Calculated properties

AsClNi3Y2 [R3m] | MACE-MPA-0 (machine-learned potential) (remark: without LO-TO splitting) | top optical phonon: 239 cm-1
Co3Na4O6 [Cm] | PBE+U | largest spin moment on one atom: 2.670 μB
Zn5HgS6 [P3m1], on the lattice of Cd5HgS6 | DFT-PBEsol | hole mass (harmonic mean over directions): 0.362 m_e
CaH2O2 [P-3m1] | rev-vdW-DF2 | mean electron mass: 0.49 m_e
Ag2CoMn3O8 [R3m] | PBE+U | lattice constant a: 6.050 Å | lattice constant c: 15.62 Å
Sc3AlN4 [P4/mmm] | PBE0 | computed band gap: 1.84 eV
ScYAl2N4 [P4/mmm] | DFT-r2SCAN | lowest optical phonon at the zone centre (negative if imaginary): -287.7 cm⁻¹
AuITe2 [Pmma], biaxially strained by +1.5% in the (010) plane | SCAN (remark: doubtful) | density of states within about 0.2 eV of the Fermi level: 0.089 states/eV per atom
Mn2SSe [C2/m], +1.6% strain applied along the [001] axis | DFT-PBEsol | net moment: 0.00 μB/atom
MnS2Zn [Cm], (001) biaxial strain, ε∥ = +1%, ε⊥ = 0 | RPBE | net moment: 0.00 μB/atom
rock salt ClCs [Fm-3m] | RPBE | computed smallest direct gap: 4.833 eV; vs observed: ClCs (Pm-3m): band gap 8.3 eV
AlN4Sc2Y [Pmmm], 5 GPa | DFT-PBEsol | volume: 11.1 Å³/atom